1. trigonal BaGeRuO<sub>6</sub> (P312): r2SCAN pressure coefficient of the band gap dE_g/dP -3.4 meV/GPa, computed volume deformation potential of the band gap a<sub>V</sub> 0.31 eV, computed direct-gap volume deformation potential a<sub>V</sub> 0.31 eV, d ln M/d ln V 0.13, incompressibility K 91.6 GPa